Computed values

At the HSE06 level, Cs$_4$TlZr$_7$Ti$_4$Nb$_7$O$_{42}$ [P1] shows a computed bandgap of 4.9 eV.

According to r²SCAN+U, Nb$_3$V$_2$O$_6$ [P6$_3$/mcm] has a computed bandgap of 0.0 eV.

At the r2SCAN level, Mg$_2$TiGeO$_6$ [R3] shows a computed bandgap of 3.8 eV.

At the r2SCAN level, Hf$_2$ZrMoO [P4/mmm] shows a computed bandgap of 0.0 eV.